First-principles data

compound & space group & method & calculated band-gap energy [eV] \\
\hline
InPtSr & P2_13, #198 & r2SCAN & 0.00 \\